First-principles data

## K₈Ag₂Au₂BiSb₃ in No. 8
revPBE results
remark: doubtful: it includes the strain energy of another functional's geometry
energy of mixing from K4AgAuSb2 and K4AgAuBi2 in the C2/m structure: 0.575 meV/atom